Calculated properties

1. As substituting for Si at the coincidence interface of Si-terminated NiSi2(111) with N-terminated TiN(111), substituting for Si 1.7 Å from the interface plane, one solute atom per 0.88 nm², matched at 7:12 surface cells, rotated by 10.9°, TiN strained by -2.8% and -2.8%: r²SCAN (remark: not checked against measurements; an idealized interface, with no sites tried inside the TiN) segregation energy E$_{seg}$ (zero: solute substituting in bulk NiSi$_{2}$, negative: bound) -0.48 eV
2. titanium substituting for silicon at the Σ5 (210)[001] symmetric tilt grain boundary in fluorite NiSi$_{2}$, solute on the Si site 0.3 Å away from the interface plane, boundary area of 1.30 nm² per solute atom: r²SCAN (remark: not checked against measurements; the solute relaxes over 1 Å off that site) segregation energy E$_{seg}$ (zero: solute substituting in bulk NiSi$_{2}$, negative: bound) -0.57 eV
3. substitutional Ni at a Si site of the coincidence interface joining Si-terminated NiSi$_{2}$(111) to O-terminated alpha-quartz SiO$_{2}$(0001), 1 antisite/0.88 nm², 7:4 surface-cell match, twist angle 19.1°, strain in SiO$_{2}$ of 2.4% and 2.4%: r²SCAN (remark: not checked against measurements; an idealized interface, with no sites tried inside the SiO2; the partner has distorted) energy of the solute at its most stable segregation site minus that on a substitutional site in bulk NiSi$_{2}$ 0.88 eV